Simulation summary

At the r²SCAN+rVV10 level, one chromium atom on an unsupported 1T-ZrS2 monolayer with two sulfur vacancies, one on each side, at the closest possible distance (where it lands) (remark: this method missed its lab check) shows a distance of the atom from the monolayer mid-plane of 1.75 Å.